First-principles data

- thermal atomic layer deposition of rhodium from Rh(cod)Cp and O₃ on the Rh(111) surface, doses: 10 Pa for 2 s then 100 Pa for 10 s, with 5 s purges, cod: 1,5-cyclooctadiene: a mean-field microkinetic model on r2SCAN+rVV10//rev-vdW-DF2 (worse than guessing on published processes) (remark: this model missed its lab check; the model has no sink for the precursor's carbon, so any that stays limits growth; the slab's lower magnetic state isn't used; no growth of Rh, with solid RhO2 favoured; that may be false, as this functional puts deposition too far uphill) net Rh growth per cycle (100 °C) 0.00 atoms/nm², net Rh growth per cycle (200 °C) 0.00 atoms/nm²